Computed values

Br<sub>6</sub>SeTl<sub>2</sub> (I4/m, No. 87) by r2SCAN → E<sub>f</sub> -0.68 eV/atom
C<sub>4</sub>NbTa<sub>2</sub>W (P4mm, No. 99) by PBEsol → E<sub>f</sub> -0.46 eV/atom
(100)-oriented CuPtSc surface (I4mm, No. 107), 5.0 Å thick layer by HSE06 (remark: doubtful) → near-Fermi-level density of states (DOS, window half-width ≈ 0.2 eV) 0.501 states/eV per atom
GaIr<sub>2</sub>Ta (I4/mmm, No. 139) by rMS-RPBEl → volume per atom 14.9 Å³/atom
(10-10)-oriented CoPdSb<sub>2</sub> surface (P-3m1, No. 164), 17.1 Å thick layer by r2SCAN → electron work function 4.73 eV
bismuth selenobromide (P6<sub>3</sub>mc, No. 186), ultrathin sheet, 3-layer by r2SCAN+D3(BJ) → cleavage energy E<sub>cl</sub> 0.26 J m⁻²
(100)-oriented AgAsNa<sub>2</sub>S<sub>4</sub> surface (I-4, No. 82), 10.5 Å thick layer by HSE06 → ionization energy 6.30 eV
Ga<sub>3</sub>In<sub>3</sub>Se<sub>8</sub> (R-3m, No. 166), neutral Ga-on-Se antisite (Ga<sub>Se</sub>) (next to 1 Ga and 3 In), 28-atom cell, μ<sub>i</sub> = μ<sub>i</sub>(pure element) by AM05 (remark: doubtful: it includes the strain energy of another functional's geometry) → ΔE<sub>f</sub> 1.55 eV
Cu2SnSSe2 (Cmc21), (110) surface, 11.8 Å film by HSE06 (remark: doubtful: it includes the strain energy of another functional's geometry) → E<sub>surf</sub> 0.35 J m⁻²
Ruddlesden–Popper O<sub>7</sub>Sr<sub>3</sub>Ti<sub>2</sub>, Br incorporated on the O sublattice (Br<sub>O</sub>) (site 2 of 3), on 1 of 14 sublattice sites by r2SCAN-L (remark: doubtful) → total spin moment per cell 0.254 μB, maximum spin magnetic moment on a single atom 0.089 μB
Ag<sub>3</sub>Al<sub>4</sub>Sr<sub>2</sub>Zn (P-4m2, No. 115) by PET-OMAD-S (machine-learned potential) → C<sub>44</sub> 30.51 GPa, Voigt-Reuss-Hill Poisson ratio ν<sub>VRH</sub> 0.310
(11-20)-oriented MgS<sub>3</sub>Te<sub>2</sub>Zn<sub>4</sub> surface (R3m, No. 160), 6.0 Å thick layer by LDA → ionization energy 5.89 eV
Hg<sub>3</sub>MgS<sub>3</sub>Se (R3m, No. 160) by r2SCAN → a-axis length 4.192 Å, cell length c 41.01 Å
Ag<sub>2</sub>In<sub>2</sub>SeTe<sub>3</sub> (C2, No. 5), Bi incorporated on the Te sublattice (Bi<sub>Te</sub>) (site 1 of 2), on 1 of 12 sublattice sites by BEEF-vdW → total spin moment per cell 1 μB, maximum spin magnetic moment on a single atom 0.253 μB
GePdS<sub>3</sub>, ultrathin sheet by HSE03 (remark: doubtful: this method may have relaxed the cell to another structure than the given one) → conduction band minimum below the vacuum level 4.36 eV
AlCo<sub>5</sub> (P-62m, No. 189) by PBEsol → isotropic aggregate V<sub>S</sub> 3.204 km s⁻¹, Debye temperature from elastic wave velocities 484.2 K